{"compound": "covellite CuS", "space_group": "P6₃/mmc", "system": "(21-30) surface", "method": "r2SCAN meta-GGA", "specific surface energy [J/m^2]": 0.52}
{"compound": "BeHgTe₆Zn₄", "space_group": "P-42₁m", "method": "G0W0@r²SCAN (with r²SCAN's spin-orbit coupling added)", "calculated min. direct gap (G0W0, incl. SOC) [eV]": 2.02, "calculated energy difference between the lowest direct and fundamental quasiparticle gaps (G₀W₀ including spin–orbit coupling) [eV]": 0.00}
{"compound": "LuNb₃O₆", "space_group": "P6₃22", "system": "point defect Heᵢ", "method": "r2SCAN meta-GGA", "remark": "in a cell of 20 atoms", "He binding energy (one added atom) [eV]": -0.52, "volume change on inserting one He atom [Å³]": 2.4}
{"compound": "Al₂TaTi", "space_group": "I4/mmm", "method": "r2SCAN meta-GGA", "mass per unit volume [g/cm^3]": 7.24, "decomposition energy (negative if stable) [meV atom⁻¹]": 20, "crystal binding energy relative to isolated atoms [eV per atom]": 5.34, "DOS at the Fermi level [per eV per atom]": 0.59}
{"compound": "Al₂C₃Ti₄", "space_group": "P-3m1", "method": "r2SCAN meta-GGA", "calculated band gap [eV]": 0.00}
{"compound": "BiK₃O", "space_group": "Cm", "system": "point defect Hᵢ", "method": "the study of a defect (r²SCAN+rVV10, against HSE06's band edges)", "defect formation energy at mid-gap under the most favorable growth conditions [eV]": 1.06}
{"compound": "BaCu₂Te₂", "space_group": "Pnma", "method": "r²SCAN+rVV10", "mass per unit volume [g/cm^3]": 6.81, "decomposition energy (negative if stable) [meV atom⁻¹]": 16, "crystal binding energy relative to isolated atoms [eV per atom]": 3.97}
{"compound": "Hf₄LaN₂₄Sc₁₉", "space_group": "I4/mmm", "method": "r2SCAN meta-GGA", "cell volume per atom [Å^3/atom]": 11.7}